DFT results

crystal & case & method & remark & result \\
\hline
reaction IrCp(CO)* → Ir(Cp)* + CO* on Ir(111) & - & RPBE//rev-vdW-DF2 & this method puts whole depositions too far uphill & energy of reaction with all species adsorbed separately -0.55 eV \\
loss of SH from gas-phase BBr$_{2}$(SH)⁺ to form BBr$_{2}$⁺ & - & ωB97M-V//ωB97X-D3(BJ) & not checked against measurements & dissociation energy at 0 K 1.48 eV \\
sinoite (disilicon dinitride oxide) & Rh on the Si site & DD-RSH-CAM & less sure for a partly filled d or f shell; the host's gap may be too wide & (+/0) CTL above the VBM 1.91 eV; (+/0) CTL below the CBM 6.20 eV; (0/-) CTL above the VBM 3.50 eV; (0/-) CTL below the CBM 4.61 eV; (-/2-) CTL above the VBM 4.86 eV; (-/2-) CTL below the CBM 3.25 eV \\
O2 adsorbed on Rh(111) precovered with 1.9 acac per nm² & 1.57 nm² cell, acac: acetylacetonate & r²SCAN+rVV10//rev-vdW-DF2 & the same calculation in rev-vdW-DF2 missed its lab check on clean surfaces; the slab's lower magnetic state isn't used & adsorbate binding energy (negative = attractive) -1.81 eV \\